| Crystal | Symmetry | System | Functional | Remark | Result |
|---|---|---|---|---|---|
| TaNbN2 | Pmm2, No. 25 | C substitutional on N (next to 4 Nb and 2 Ta), doped with 6.25% carbon | PBE | doubtful | near-Fermi-level density of states (DOS, window half-width ≈ 0.4 eV) 0.170 states/eV per atom |
| L10 PdPt | P4/mmm | neutral Pt-on-Pd antisite, 32-atom cell | r2SCAN+D3(BJ)-ATM | doubtful | near-Fermi-level density of states (DOS, window half-width ≈ 0.4 eV) 1.459 states/eV per atom |
| Hf4ZrN5 | I4/m, No. 87 | - | PBEsol | - | near-Fermi-level density of states (DOS, window half-width ≈ 0.4 eV) 0.295 states/eV per atom |
| Ru2Cl3Br3 | Amm2, No. 38 | - | LDA | doubtful | near-Fermi-level density of states (DOS, window half-width ≈ 0.4 eV) 0.636 states/eV per atom |
| NbMoTe4 | P-6m2, No. 187 | neutral Te interstitial, cell size N_atoms = 24 | optB88-vdW | - | near-Fermi-level density of states (DOS, window half-width ≈ 0.4 eV) 0.359 states/eV per atom |
| Ag2ZnSnO4 | P-3m1 | Mg substituting for Ag, 12.5% Mg | PW91 | doubtful: the average over energy may be far from the value at the Fermi level itself, and can even change the other way | near-Fermi-level density of states (DOS, window half-width ≈ 0.4 eV) 0.402 states/eV per atom |
| Sn6Ge3Si5 | P1 | Bi substituting for Sn (site 5 of 6), 1 in 12 | PBEsol | doubtful | near-Fermi-level density of states (DOS, window half-width ≈ 0.4 eV) 0.166 states/eV per atom |
| CSi7 | Amm2, No. 38 | neutral Si vacancy (site 2 of 5), cell size N_atoms = 32 | r2SCAN | - | near-Fermi-level density of states (DOS, window half-width ≈ 0.4 eV) 0.156 states/eV per atom |
| tr6-calcium disilicide | - | neutral interstitial C atom, cell size N_atoms = 24 | r2SCAN | - | near-Fermi-level density of states (DOS, window half-width ≈ 0.4 eV) 0.150 states/eV per atom |
| YRu2Si2 | I4/mmm, No. 139 | Ca substitutional on Y, 1 in every 5 substituted | r2SCAN | - | near-Fermi-level density of states (DOS, window half-width ≈ 0.4 eV) 0.444 states/eV per atom |
| NbWSe4 | P-6m2, No. 187 | - | optB88-vdW | - | near-Fermi-level density of states (DOS, window half-width ≈ 0.4 eV) 0.402 states/eV per atom |
| VS2 | - | neutral S-on-V antisite in a sheet, 36-atom cell | PBE | - | near-Fermi-level density of states (DOS, window half-width ≈ 0.4 eV) 0.517 states/eV per atom; spin polarization P close to the Fermi level -1.55 %; total magnetization of the cell 4.717 Bohr magnetons; highest spin magnetic moment among all atomic sites 0.555 Bohr magnetons |
| Hg5STe4 | R3m | - | PBE | - | near-Fermi-level density of states (DOS, window half-width ≈ 0.4 eV) 0.078 states/eV per atom |
| InAl5As6 | P-3m1 | neutral As vacancy (site 3 of 3), 36-atom cell | RPBE | - | near-Fermi-level density of states (DOS, window half-width ≈ 0.4 eV) 0.242 states/eV per atom |
| HfTiSi4 | Amm2, No. 38 | Ga substitutional on Si (site 3 of 4), doped with 12.5% gallium | r2SCAN+rVV10 | - | near-Fermi-level density of states (DOS, window half-width ≈ 0.4 eV) 0.237 states/eV per atom |
| TaSiC2 | P63mc | - | PBE | - | near-Fermi-level density of states (DOS, window half-width ≈ 0.4 eV) 0.353 states/eV per atom |
| HfTaNbTiO8 | Cmm2, No. 35 | - | PBE | - | near-Fermi-level density of states (DOS, window half-width ≈ 0.4 eV) 0.420 states/eV per atom; spin polarization P close to the Fermi level 61.71 %; highest spin magnetic moment among all atomic sites 0.585 Bohr magnetons; ΔE_mix vs. Cmm2 HfNb2TiO8 and Cmm2 HfTa2TiO8 -2.062 meV atom⁻¹ |
| BaAl4 | I4/mmm, No. 139 | - | WC | - | near-Fermi-level density of states (DOS, window half-width ≈ 0.4 eV) 0.293 states/eV per atom |
| covellite copper(II) sulfide | P63/mmc, No. 194 | neutral S vacancy (4-fold site), cell size N_atoms = 36 | LDA | - | near-Fermi-level density of states (DOS, window half-width ≈ 0.4 eV) 0.470 states/eV per atom |
| MoGeSi | I4mm, No. 107 | Sn substitutional on Ge, 1 in every 9 substituted | r2SCAN | - | near-Fermi-level density of states (DOS, window half-width ≈ 0.4 eV) 0.151 states/eV per atom |
| PtPd2 | P-3m1, No. 164 | neutral Pt vacancy, cell size N_atoms = 24 | r2SCAN | doubtful | near-Fermi-level density of states (DOS, window half-width ≈ 0.4 eV) 1.433 states/eV per atom |
| Hf2SSe2Te | P3m1, No. 156 | P substitutional on Te, 1 in every 4 substituted | r2SCAN+D3(BJ) | doubtful | near-Fermi-level density of states (DOS, window half-width ≈ 0.4 eV) 0.127 states/eV per atom |
| Cu2GeSe3 (copper germanium selenide) | Cm, No. 8 | Bi substitutional on Ge, 1 in every 5 substituted | PBEsol | - | near-Fermi-level density of states (DOS, window half-width ≈ 0.4 eV) 0.229 states/eV per atom |
| IrCuAl2 | Cmme | Cd substituting for Al (12-fold site), under +1.2% of biaxial strain in the (010) plane (on the ordered crystal's own axes), 1 in 16 | PBE | - | near-Fermi-level density of states (DOS, window half-width ≈ 0.4 eV) 0.088 states/eV per atom |